First-principles data

Formula & System & Functional & Remark & Result \\
\hline
MoCl$_{5}$(ads) → MoCl$_{4}$(ads) + Cl(ads) on Mo(321) at a NH precoverage of 10.8 nm⁻² & simulation cell of 1.11 nm² in the surface plane & optB88-vdW//rev-vdW-DF2 & the same calculation in rev-vdW-DF2 missed its lab check on clean surfaces' barriers; the saddle has no imaginary mode on a rigid slab; the layer rearranges into a higher form than its reference, and a lower one may exist & energy of the transition state relative to the gas-phase reactant -3.38 eV \\
the reaction Ru(acac)3* → Ru(CH3C(O)CHC(CH2)O)(acac)2* + H* on Ru(10-15) precovered with 8.9 H per nm² & 1.69 nm² cell, acac: acetylacetonate & RPBE//rev-vdW-DF2 & - & energy of the transition state relative to the gas-phase reactant 1.18 eV; energy of the transition state less that on the clean surface, both relative to the gas 1.90 eV \\